First-principles data

formula; system; method; remark; result
non-crystalline Ga-Zn oxide of metal composition Ga:Zn = 5:1; "Ga atom (bonded to 5 O; to 4 O without the defect; 2.81 Å from the defect) at interstitial H (charge +1; as a hydroxyl; nearest metals Ga at 2.3 Å, Ga at 2.8 Å, Ga at 2.9 Å, Zn at 2.9 Å and Ga at 3.1 Å)"; HSE06 on r²SCAN geometries; "such values missed their lab check; a learned potential made the glass"; nuclear quadrupole coupling constant C_Q of ⁷¹Ga -35.3 MHz
amorphous Ga-Zn oxide (Ga:Zn = 1:2); Ga atom (bonded to 4 O at 1.81 to 1.89 Å) (the lower in coupling of 2 such), defect-free, quenched sample 4; r²SCAN; "such values missed their lab check; a learned potential made the glass"; "nuclear quadrupole coupling constant C_Q of ⁷¹Ga -12.1 MHz; asymmetry parameter of the nuclear quadrupole interaction 0.75"
amorphous indium gallium zinc oxide with an atomic ratio of In:Ga:Zn = 2:3:1; "Ga atom (neighbours O at 1.80, 1.87, 1.87 and 1.88 Å; nearest metal Ga at 3.15 Å; 2.41 Å from the defect) at interstitial H (charge +1; as a hydroxyl; nearest metals Zn at 2.3 Å, Zn at 2.4 Å, Ga at 2.4 Å, Ga at 2.5 Å and In at 3.0 Å)"; LAK on r²SCAN geometries; "such values missed their lab check; a learned potential made the glass; the sign means little, as η is near 1"; "nuclear quadrupole coupling constant C_Q of ⁷¹Ga -20.0 MHz; asymmetry parameter of the nuclear quadrupole interaction 0.97"
non-crystalline In-Ga oxide of metal composition In:Ga = 1:5; "Ga atom (bonded to 4 O; to 5 O without the defect; 2.59 Å from the defect) at an O vacancy with two H 4.2 and 7.2 Å away (charge +2; as one H on metal and a hydroxyl; the missing O was bonded to 3 Ga; the metals nearest to the vacant site are Ga at 1.9 Å, Ga at 2.2 Å, Ga at 2.3 Å, Ga at 3.0 Å and Ga at 3.0 Å)"; HSE06 on r²SCAN geometries; "such values missed their lab check; a learned potential made the glass"; nuclear quadrupole coupling constant C_Q of ⁷¹Ga 20.4 MHz
amorphous indium gallium zinc oxide with an atomic ratio of In:Ga:Zn = 1:4:1; "Ga atom (bonded to 5 O; 3.41 Å from the defect) at interstitial H (charge +1; as a hydroxyl; nearest metals Zn at 2.4 Å, Ga at 2.6 Å, In at 2.7 Å, Ga at 2.9 Å and Ga at 3.3 Å)"; HSE06 on r²SCAN geometries; "such values missed their lab check; a learned potential made the glass"; nuclear quadrupole coupling constant C_Q of ⁷¹Ga 14.0 MHz
amorphous indium gallium zinc oxide with an atomic ratio of In:Ga:Zn = 1:3:2; "Ga atom (with a share of the trapped electrons; neighbours O at 1.92, 1.93 and 1.94 Å; nearest metal Zn at 2.56 Å; 1.55 Å from the defect) at an O vacancy (charge 0; the missing O was bonded to 2 Ga and 2 Zn; nearest metals Zn at 1.5 Å, Ga at 1.5 Å, Zn at 2.3 Å, Ga at 2.3 Å and Ga at 3.5 Å)"; HSE06 on r²SCAN geometries; "such values missed their lab check; a learned potential made the glass"; "nuclear quadrupole coupling constant C_Q of ⁷¹Ga -17.9 MHz; asymmetry parameter of the nuclear quadrupole interaction 0.77"
non-crystalline Ga-Zn oxide of metal composition Ga:Zn = 2:1; "Ga atom (bonded to 5 O; 3.51 Å from the defect) at an O vacancy holding two H (charge +2; as one H on metal and a hydroxyl; the missing O was bonded to 2 Ga and 2 Zn; nearest metals Ga at 1.9 Å, Zn at 1.9 Å, Ga at 2.4 Å, Zn at 2.5 Å and Zn at 3.3 Å)"; HSE06 on r²SCAN geometries; "such values missed their lab check; a learned potential made the glass"; nuclear quadrupole coupling constant C_Q of ⁷¹Ga -10.4 MHz
non-crystalline Ga-Zn oxide of metal composition Ga:Zn = 1:1; Ga atom (bonded to 4 O at 1.78 to 1.92 Å), defect-free, melt-quenched sample 6; r²SCAN; "such values missed their lab check; a learned potential made the glass"; "nuclear quadrupole coupling constant C_Q of ⁷¹Ga 27.8 MHz; asymmetry parameter of the nuclear quadrupole interaction 0.56"
non-crystalline In-Ga oxide of metal composition In:Ga = 2:1; "Ga atom (bonded to 4 O; 3.52 Å from the defect) at an O vacancy holding one H (charge +1; as H on metal; the missing O was bonded to 1 In and 2 Ga; nearest metals Ga at 1.9 Å, Ga at 2.5 Å, In at 2.6 Å, In at 2.9 Å and Ga at 3.6 Å)"; HSE06 on r²SCAN geometries; "such values missed their lab check; a learned potential made the glass"; nuclear quadrupole coupling constant C_Q of ⁷¹Ga 16.7 MHz
amorphous indium gallium zinc oxide with an atomic ratio of In:Ga:Zn = 1:2:1; "Ga atom (bonded to 4 O; 2.70 Å from the defect) at interstitial H (charge +1; as a hydroxyl; nearest metals Ga at 2.4 Å, Ga at 2.5 Å, In at 2.6 Å, Ga at 2.7 Å and In at 3.0 Å)"; r²SCAN; "such values missed their lab check; a learned potential made the glass"; "nuclear quadrupole coupling constant C_Q of ⁷¹Ga -17.1 MHz; asymmetry parameter of the nuclear quadrupole interaction 0.42"
non-crystalline In-Ga oxide of metal composition In:Ga = 1:1; "Ga atom (bonded to 4 O; 3.05 Å from the defect) at interstitial H (charge -1; as a hydroxyl; nearest metals Ga at 2.4 Å, In at 2.5 Å, In at 2.6 Å, Ga at 3.1 Å and In at 3.2 Å)"; HSE06 on r²SCAN geometries; "such values missed their lab check; a learned potential made the glass; metals trap two of the electrons, and in HSE06 such forms are almost never as stable as charge +1; includes a lasting rearrangement of the glass"; nuclear quadrupole coupling constant C_Q of ⁷¹Ga 20.1 MHz
non-crystalline Ga-Zn oxide of metal composition Ga:Zn = 1:5; "Ga atom (bonded to 4 O; 3.09 Å from the defect) at an O vacancy (charge +2; the missing O was bonded to 1 Ga and 3 Zn; nearest metals Zn at 2.0 Å, Zn at 2.4 Å, Zn at 2.6 Å, Ga at 2.6 Å and Zn at 3.0 Å)"; HSE06 on r²SCAN geometries; "such values missed their lab check; a learned potential made the glass"; nuclear quadrupole coupling constant C_Q of ⁷¹Ga -8.9 MHz
non-crystalline In-Ga oxide of metal composition In:Ga = 1:2; "Ga atom (bonded to 4 O; 3.01 Å from the defect) at interstitial H (charge -1; as H on metal; nearest metals Ga at 1.6 Å, Ga at 2.0 Å, Ga at 2.9 Å, Ga at 3.0 Å and In at 3.1 Å)"; HSE06 on r²SCAN geometries; "such values missed their lab check; a learned potential made the glass; usually not the lowest form at this charge"; nuclear quadrupole coupling constant C_Q of ⁷¹Ga 13.2 MHz
amorphous indium gallium zinc oxide with an atomic ratio of In:Ga:Zn = 3:1:2; "Ga atom (bonded to 4 O; 3.66 Å from the defect) at an O vacancy holding one H (charge +1; as H on metal; the missing O was bonded to 1 In and 2 Zn; nearest metals Zn at 1.9 Å, Zn at 2.0 Å, In at 2.1 Å, In at 3.3 Å and Ga at 3.4 Å)"; r²SCAN; "such values missed their lab check; a learned potential made the glass"; "nuclear quadrupole coupling constant C_Q of ⁷¹Ga -10.2 MHz; asymmetry parameter of the nuclear quadrupole interaction 0.86"
amorphous indium gallium zinc oxide with an atomic ratio of In:Ga:Zn = 3:2:1; "Ga atom (bonded to 4 O; to 5 O without the defect; 3.68 Å from the defect) at an O vacancy (charge 0; the missing O was bonded to 1 In, 1 Ga and 1 Zn; nearest metals Zn at 1.6 Å, Ga at 1.6 Å, In at 2.2 Å, Ga at 3.2 Å and Ga at 3.7 Å)"; r²SCAN; "such values missed their lab check; a learned potential made the glass; the sign means little, as η is near 1"; "nuclear quadrupole coupling constant C_Q of ⁷¹Ga 23.1 MHz; asymmetry parameter of the nuclear quadrupole interaction 0.98"
amorphous In-Ga-Zn oxide (In:Ga:Zn = 1:1:4); "Ga atom (bonded to 4 O; 3.86 Å from the defect) at an O vacancy (charge 0; the missing O was bonded to 4 Zn; nearest metals Zn at 1.6 Å, Zn at 1.9 Å, Zn at 1.9 Å, Zn at 3.0 Å and In at 3.6 Å)"; r²SCAN; "such values missed their lab check; a learned potential made the glass"; "nuclear quadrupole coupling constant C_Q of ⁷¹Ga 15.5 MHz; asymmetry parameter of the nuclear quadrupole interaction 0.61"
amorphous Ga2O3; "Ga atom (bonded to 5 O; 3.03 Å from the defect) at interstitial H (charge -1; as a hydroxyl; nearest metals Ga at 2.4 Å, Ga at 2.6 Å, Ga at 3.0 Å, Ga at 3.4 Å and Ga at 3.4 Å)"; LAK on r²SCAN geometries; "such values missed their lab check; a learned potential made the glass; metals trap two of the electrons; includes a lasting rearrangement of the glass"; nuclear quadrupole coupling constant C_Q of ⁷¹Ga -17.1 MHz
non-crystalline In-Ga oxide of metal composition In:Ga = 3:1; "Ga atom (bonded to 4 O; to 5 O without the defect; 2.29 Å from the defect) at an O vacancy (charge +2; the missing O was bonded to 2 In and 2 Ga; nearest metals Ga at 2.2 Å, Ga at 2.3 Å, In at 2.3 Å, In at 2.4 Å and Ga at 3.6 Å)"; LAK on r²SCAN geometries; "such values missed their lab check; a learned potential made the glass"; nuclear quadrupole coupling constant C_Q of ⁷¹Ga 21.9 MHz